Simulation summary

Within a mean-field microkinetic model on r2SCAN+rVV10//rev-vdW-DF2 (worse than guessing on published processes), nickel thermal ALD on the Ni(111) surface by alternating Ni(CH2CHCH2)2 and (CH3)3CNH2 pulses (doses: 10 Pa for 2 s then 100 Pa for 10 s, with 5 s purges) (remark: this model missed its lab check; the model has no sink for the precursor's carbon, so any that stays limits growth; no growth of Ni, with solid C favoured; that may be false, as this functional puts deposition too far uphill) is found to have a net Ni atom uptake per ALD cycle at 100 °C of 0.00 atoms/nm² and a net Ni atom uptake per ALD cycle at 200 °C of 0.00 atoms/nm².